Crystal, Symmetry, System, Functional, Remark, Result
gaseous InMe(NiPr2), -, name: (diisopropylamido)(methyl)indium, binary-encounter-Bethe (BEB) theory on G0W0 levels//ωB97X-D3(BJ), not checked against measurements, total cross section for ionization by electron impact at 50 eV 27.5 Å²; total cross section for ionization by electron impact at 70 eV 28.9 Å²; total cross section for ionization by electron impact at 100 eV 28.0 Å²; total cross section for ionization by electron impact at 200 eV 22.1 Å²; total cross section for ionization by electron impact at 500 eV 13.0 Å²; total cross section for ionization by electron impact at 1000 eV 7.92 Å²
Al2O3/4H-SiC(0001), -, O atom (bonded to 3 Al at 1.80 to 1.95 Å; 4.8 Å from the defect's centre; 4.0 Å into the amorphous Al2O3 from the interface at the C face (000-1) of 4H-SiC) at an O vacancy (charge -1; spin moment 1 μB; 1.8 Å into the amorphous Al2O3 from the interface at the C face (000-1) of 4H-SiC) in a stack, r2SCAN ΔSCF on HSE06 geometries, atoms' shifts narrowly missed their lab check; one small model of the interface; the mean of any spin-split line, XPS binding-energy shift of O 1s from the same atom's defect-free value -0.19 eV
Si, Fd-3m, "interstitial Ru at the 90° Shockley partial, Burgers vector 1/6⟨112⟩, line along ⟨110⟩, glide plane (111), core structure: glide set, with the single-period reconstruction, one defect per 15.4 Å of line", r²SCAN, -, "shortest interatomic distance to Ru at the core in charge state 0 2.30 Å; Löwdin Q(Ru), core site, charge state 0 0.12 e; separation between the most favourable binding site and the centre of the dislocation core in charge state 0 1.5 Å; percentage excess in Voronoi volume, in the pristine core, at its preferred site in charge state 0 -1.7 %"
hydroxylated monoclinic ZrO2(-111) surface (4.5 bridging OH/nm²), -, "surface Zr atom (bonded to 6 O, and to Cl of the adsorbate; 1.3 Å below the adsorbate-free surface's top heavy atom) beside the adsorbed product of the step O-H* + AlMe2Cl → O-AlMeCl* + CH4, 0.75 nm⁻² coverage", r2SCAN+rVV10, the product may have lower forms, min. Zr-O bond distance 2.02 Å; longest Zr-O bond distance 2.27 Å; Zr–Cl(ads) bond length 2.79 Å
amorphous Ga-Zn-O with Ga:Zn = 1:5, -, "O atom (neighbours Zn at 1.98 Å (which has 4 O), Zn at 1.98 Å (4 O), Zn at 2.00 Å (4 O), Zn at 2.04 Å (4 O); 2.73 Å from the defect) at an O vacancy holding one H (charge +1; as H on metal; the missing O was bonded to 5 Zn; nearest metals Zn at 1.9 Å, Zn at 2.3 Å, Zn at 2.3 Å, Zn at 2.4 Å and Zn at 2.7 Å)", r²SCAN, such values missed their lab check; a learned potential made the glass, ¹⁷O quadrupolar coupling constant C_Q -3.08 MHz; asymmetry parameter η of the electric field gradient tensor 0.54
hydroxyl-covered (0001) face of alpha-Al2O3 bearing 15.3 bridged OH groups per square nanometre, -, "O atom (in C4H10AlO4; bonded to C and O; accepting an H bond from O) of the adsorbed product of the step O-AlMe(OiPr)* + O3 → O-Al(OiPr)(OOOMe)* (earlier: AlMe2(OiPr) monomer binds at O-H and loses Me as CH4), 0.73 nm⁻² coverage", r2SCAN ΔSCF on r2SCAN+rVV10 geometries, "its lab check passed, but had no case like this; the product may have lower forms", initial-state component of the O 1s binding energy shift with respect to the substrate line 3.37 eV
4H-silicon carbide, P6_3mc, "vanadium-on-Si substitution complexed with an interstitial H atom, at a cubic (k) Si lattice site, total spin moment 1 μB in the +1 charge state and 2 μB in the 0 charge state", HSE06, such energies were too low in their lab check, vertical emission energy for radiative electron capture at charge state +1 1.37 eV; vertical optical transition energy for electron ionization at q = 0 2.40 eV; classical (Franck-Condon) emission energy for radiative hole capture at charge 0 0.74 eV; vertical photoionisation energy for hole release from charge state +1 1.77 eV
gaseous IrCl(CO), -, name: carbonylchloroiridium, binary-encounter-Bethe (BEB) theory on G0W0 levels//ωB97X-D3(BJ), not checked against measurements, total cross section for ionization by electron impact at 10 eV 0.0268 Å²; total cross section for ionization by electron impact at 12 eV 0.661 Å²; total cross section for ionization by electron impact at 15 eV 2.47 Å²; total cross section for ionization by electron impact at 20 eV 5.25 Å²; total cross section for ionization by electron impact at 30 eV 9.13 Å²; total cross section for ionization by electron impact at 50 eV 12.2 Å²
triclinic ordered GeSe0.75S0.25, P-1, "Er-on-Ge substitution, ordered alloy, host site 2i (neighbors: 1 × S, 2 × Se, ⟨d⟩ = 2.53 Å)", DD-RSH-CAM, a further charge may be stable; this method missed its lab check, max. stable charge state q 1 e; lowest stable net charge 0.00 e
amorphous Ga-Zn oxide (Ga:Zn = 5:1), -, "Ga atom (bonded to 4 O; 3.17 Å from the defect) at an O vacancy holding one H (charge -1; as H on metal; the missing O was bonded to 3 Ga; nearest metals Ga at 1.9 Å, Ga at 2.0 Å, Ga at 2.5 Å, Ga at 2.9 Å and Zn at 3.0 Å)", r²SCAN, "not checked against measurements; a learned potential made the glass; metals trap two of the electrons; includes a lasting rearrangement of the glass; without the cell's charged background, about 0.2 eV higher per unit of positive charge; with the core hole its sign may differ", initial-state Ga 1s binding energy relative to the average for gallium in the defect-free film -0.50 eV; initial-state Ga 1s core-level binding energy shift relative to the same atom in the defect-free structure -0.32 eV
orthorhombic hafnium oxide (HfO2), Pca2_1, "N-on-O substitution complexed with a Si-on-Hf substitution, charge -1, at a 4-fold site of O, C1 symmetry, local vibrational mode: the highest of 3", RPBE at r2SCAN's lattice, "its lab check passed, but had no case like this; the structure may be metastable in r2SCAN", ν_harm 858 cm⁻¹
(101) face of alpha-cristobalite SiO2 carrying 4.9 hydroxyls per square nanometre as single silanols, -, "C atom (in C4H11NSi; bonded to 2 H, N and C; one of 2 alike) of the adsorbed product of the step O-SiH2(NEt2)* + H → O-SiH(NEt2)* + H2 (earlier: SiH2(NEt2)2 binds at O-H and loses NEt2 as HNEt2), 0.61 nm⁻² coverage", r2SCAN ΔSCF on r2SCAN+rVV10 geometries, not checked against measurements; the product may have lower forms, "ΔBE C 1s vs. C bonded to 2 H, N and C in SiH2(NEt2)2(g) 0.02 eV"
amorphous In-Zn oxide (In:Zn = 1:3), -, "O atom (neighbours In at 2.06 Å (which has 6 O), In at 2.07 Å (6 O), In at 2.08 Å (6 O); 3.86 Å from the defect) at an O vacancy holding one H (charge -1; as H on metal; the missing O was bonded to 1 In and 3 Zn; nearest metals Zn at 1.9 Å, Zn at 2.1 Å, Zn at 2.1 Å, In at 2.2 Å and Zn at 3.1 Å)", HSE06 ΔSCF on r2SCAN geometries, "not checked against measurements; a learned potential made the glass; it may ionize in a larger cell; metals trap two of the electrons, and in HSE06 such forms are almost never as stable as charge +1; without the cell's charged background, about 0.2 eV higher per unit of positive charge", core-electron binding energy shift ΔCEBE of O 1s from the O mean in the defect-free film -0.51 eV
zircon-type hafnium silicate, -, "P-on-Si substitution complexed with an Y-on-Hf substitution, lowest-energy configuration for each charge state", r²SCAN, not checked against measurements, lowest principal elastic dipole moment at charge 0 (positive sign: defect expands the lattice) 5.9 eV; median of the three elastic dipole tensor eigenvalues for the defect with charge 0 (positive when the crystal tends to expand) 11.1 eV; largest principal value of the elastic dipole tensor in charge state 0 (positive for lattice expansion) 11.2 eV
tetragonal iridium oxide (IrO2), P4_2/mnm, "Sn in solid solution, chemical-potential range limited by precipitation of the pure elements or by vacancies forming spontaneously, without other compounds as competing phases", RPBE on r2SCAN geometries, the same calculation in r2SCAN missed its lab check; this route is in doubt, "equilibrium activation energy Q for diffusion via Ir vacancies in the Ir-rich limit, measured from its lowest-energy site 6.28 eV; equilibrium Ea for Ir-vacancy-assisted diffusion from the ground-state site, O-rich 4.46 eV"
Al(CH3)F* fragmentation step giving AlF* + CH3* on an Rh(100) slab, -, -, harmonic transition-state theory on optB88-vdW//rev-vdW-DF2, the same calculation in rev-vdW-DF2 missed its lab check on barriers; no saddle was found on the path, "log10 of the rate constant of the forward reaction in s⁻¹ at 200 °C 12.9; log10 of the rate constant of the forward reaction in s⁻¹ at 300 °C 13.0; log10 of the rate constant of the forward reaction in s⁻¹ at 400 °C 13.0; log10(k_rev/s⁻¹) at 300 °C, per site at unit coverages 7.8"
"one C atom on free-standing monolayer 1H-WS2 lacking two S atoms, one from each face and as near each other as possible", -, at the top of the permeation barrier, r2SCAN+rVV10, bonds of the sheet break open, total spin magnetic moment 0.00 μ_B
non-crystalline In–Ga–Zn oxide with [In]:[Ga]:[Zn] = 2:1:2, -, "O atom (bonded to 1 In and 2 Ga; 3.02 Å from the defect) at an O vacancy (charge +2; the missing O was bonded to 2 In, 1 Ga and 1 Zn; nearest metals Zn at 2.0 Å, Ga at 2.5 Å, In at 2.6 Å, In at 2.7 Å and Ga at 2.8 Å)", LAK on r2SCAN geometries, such values missed their lab check; a learned potential made the glass, ¹⁷O quadrupolar coupling constant C_Q 4.98 MHz
hydroxylated hexagonal La2O3(0001) at a coverage of 10.0 OH per nm², -, "reaction O-H* + TiCl4 → O-TiCl3* + HCl (first ligand exchange), periodic surface cell, 1.20 nm²", RPBE//r2SCAN+rVV10, "r2SCAN+rVV10 missed its lab check on barriers; other bonds change too; the path ends above the lowest product, and the step's own rise may be far lower; the products lie above the transition state; the saddle covers only part of the step", "energetic span of the reaction path, desorption included (largest rise from any state to a later one) 0.82 eV"
reaction IrO(MeCp)* → Ir(MeCp)* + O* on Ir(100), -, -, harmonic transition-state theory on r2SCAN+rVV10//rev-vdW-DF2, the same calculation in rev-vdW-DF2 missed its lab check on barriers, "log10(k_rev/s⁻¹) at 300 °C, per site at unit coverages 3.0"
NH2 on C2H5/Ru(0001) at a precoverage of 3.9 C2H5/nm², -, cell cross-section 1.02 nm^2, rev-vdW-DF2, -, smallest bond length between N of the adsorbate and Ru of the surface 2.07 Å; N–H bond distance in the adsorbate 1.03 Å
tetragonal Ru2Al3, I4/mmm, "vacancy-mediated migration of Rh, starting from Rh_Al + V_Al, lowest-energy pair with Rh moved to the Ru site", r²SCAN, this method missed its lab check; an upper bound, activation energy of diffusion at a fixed vacancy concentration 0.75 eV
reaction WOF4(g) + SiH(CH3)3(g) → W(s) + SiF4(g) + CO(g) + H2(g) + 2 CH4(g), -, -, r2SCAN+rVV10//rev-vdW-DF2, "this method missed its lab check, putting depositions too far uphill", "ΔE_rxn (electronic) -1.11 eV; free energy change of the reaction at 200 °C, 1 bar of each gas -2.98 eV; free energy change of the reaction at 300 °C, 1 bar of each gas -3.33 eV; free energy change of the reaction at 400 °C, 1 bar of each gas -3.67 eV"
V_O near the SiO2/Al0.25Ga0.75N interface on the polar faces of Al0.25Ga0.75N, -, "4.7 Å inside the a-SiO2 layer, measured from interface 2 with the N-face (000-1) of Al0.25Ga0.75N, site bonded to 2 Si atoms", HSE06, one site in one model; a metastable level; its rebonding leaves an atom further out short of a bond; this method missed its lab check; includes rebonding, ΔQ = (Σ mi ΔR_i²)^½ between charge states +1 and 0 12.3 amu^½ Å
"bare cubic TaN(100), distorted", -, "N atom (in C6H18N3Sn; bonded to 2 C and Sn, and to Ta of the surface; one of 2 alike) of reacted Sn(NMe2)4 (split into C6H18N3Sn (on Ta) and C2H6N (on Ta)), coverage 0.65 per nm²", PBEsol ΔSCF on r2SCAN+rVV10 geometries, "its lab check passed, but had no case like this; the thin slab distorts; the surface is metastable, as it has a lower form; the slab is probably too thin, so it may be 0.4 eV off; other products may be lower", "binding energy of the N 1s photoemission line (zero at the Fermi level, calibrated using one measured line) 399.25 eV; XPS chemical shift of N 1s from the substrate component 0.61 eV"
amorphous Ga-Zn oxide (Ga:Zn = 1:2), -, "Zn atom (bonded to 4 O; 3.92 Å from the defect) at an O vacancy (charge +2; the missing O was bonded to 1 Ga and 3 Zn; nearest metals Zn at 2.1 Å, Zn at 2.3 Å, Zn at 2.5 Å, Ga at 3.1 Å and Zn at 3.3 Å)", r²SCAN, "such values missed their lab check; a learned potential made the glass; includes a lasting rearrangement of the glass; the sign means little, as η is near 1", ⁶⁷Zn quadrupole coupling C_Q (eQV_zz/h) -34.7 MHz; asymmetry parameter η of the electric field gradient tensor 0.93
gas-phase reaction Ni(tmeda)Cl2 + NH2 → Ni(CH3N(CH2)CH2CH2N(CH3)CH3)Cl2 + NH3, -, tmeda: tetramethylethylenediamine, transition-state theory with Eckart tunneling on ωB97M-V//ωB97X-D3(BJ) (ωB97X-V for some structures), not checked against measurements; spin-contaminated, log10 of the fraction of collisions leading to reaction at 100 °C (high-pressure limit) -12.4; log10 of the fraction of collisions leading to reaction at 200 °C (high-pressure limit) -11.0; log10 of the fraction of collisions leading to reaction at 300 °C (high-pressure limit) -10.1; log10 of the fraction of collisions leading to reaction at 400 °C (high-pressure limit) -9.4
cubic aluminum (Al), Fm-3m, S replacing Al at the coherent twin interface with (111) twin plane, r2SCAN (VASP), this method missed its lab check; a lower structure may be missing, "change in fault energy per 1% of sites, estimated for a dilute random solid solution -10.3 mJ/m²"
"initially bare TiN(100), then modified (added H: 11.2 per nm²)", -, "recoil ejection of NH3 from the surface, kick along the outward normal to the group NH3 as a whole, which has 1 N-Ti bond to the surface and whose N lies 0.49 Å below the highest atom, 0.71 nm² cell at 0 K, one trajectory after a recoil of 1.129 eV", r2SCAN molecular dynamics, "may be off, as the trajectory didn't conserve energy well", vertical displacement of NH3 at 16.3 fs 0.54 Å; vertical displacement of NH3 at 34.3 fs 1.00 Å; vertical displacement of NH3 at 61.3 fs 1.52 Å; vertical displacement of NH3 at 92.8 fs 2.02 Å; vertical displacement of NH3 at 127.3 fs 2.52 Å
Ag interstitial in a-SiOCN with 11% H, -, "for q = 0, averaged over cells with only the lowest-energy site of each counted", DD-PBE0 on r2SCAN geometries, not checked against measurements; the glass is a bond-switching model, incorporation energy relative to an isolated Ag atom -0.19 eV
gaseous CF3CH2, -, "name: 2,2,2-trifluoroethyl radical", binary-encounter-Bethe (BEB) theory on G0W0 levels//ωB97X-D3(BJ), not checked against measurements, electron-impact ionisation rate coefficient for Maxwellian electrons at kT = 2 eV 4.3e-17 m³/s; electron-impact ionisation rate coefficient for Maxwellian electrons at kT = 3 eV 4.9e-16 m³/s; electron-impact ionisation rate coefficient for Maxwellian electrons at kT = 5 eV 4.5e-15 m³/s; electron-impact ionisation rate coefficient for Maxwellian electrons at kT = 10 eV 3.3e-14 m³/s
"hydroxylated anatase TiO2(001), with 4.7 terminal OH per nm²", -, "surface O atom (bonded to Ti, and to Ti of the adsorbate; 0.1 Å above the adsorbate-free surface's top heavy atom; one of 2 alike) beside the adsorbed product of the step (O)2Ti(NMe2)2* + H2O → (O)2Ti(NMe2)(OH)* + HNMe2 (earlier: Ti(NMe2)4 binds at O-H and loses NMe2 as HNMe2, then the grafted group loses NMe2 as HNMe2 to another O-H), coverage 0.78 per nm²", r2SCAN ΔSCF on r2SCAN+rVV10 geometries, "its lab check passed, but had no case like this; the real surface's full reconstruction is left out; one NMe2 had taken a further hydrogen beforehand, which the equation doesn't show; the product may have lower forms", BE(O 1s) relative to E_vac of the surface prior to adsorption (single-line experimental calibration) 536.25 eV; XPS chemical shift of O 1s from the substrate component 0.60 eV; initial-state component of the O 1s binding energy shift with respect to the substrate line 0.18 eV; final-state contribution to the O 1s core-level shift relative to the substrate peak 0.42 eV